formula & symmetry & theory & remark & result \\
\hline
LaCu$_2$In$_2$ & I4/mmm & r2SCAN meta-GGA & - & CIELAB lightness L* 78; CIELAB red-green coordinate a* 0.00; CIELAB yellow-blue coordinate b* 8; chroma (C*$_{ab}$) 8 \\
BaDy$_2$CoO$_5$ & Immm & r2SCAN+U & 4f levels left out; 4f moments left out & band gap pressure coefficient -26.9 meV/GPa; calculated volumetric deformation potential of the energy gap 3.90 eV; calculated volume deformation potential of the minimum direct band gap 3.90 eV; volume dependence of the magnetic moment, ∂ln m/∂ln V 0.06; bulk modulus 145 GPa \\